Calculated properties

crystal	symmetry	case	method	centre-to-centre vertical distance between the film's highest and lowest atoms other than hydrogen [Å]	closest contact distance among atoms other than hydrogen [Å]
orthorhombic ordered Si₀.₅Ge₀.₅(010) slab	Imm2, orthorhombic	5.9 Å film, hydrogen-capped	GGA-PBE	3.942	2.357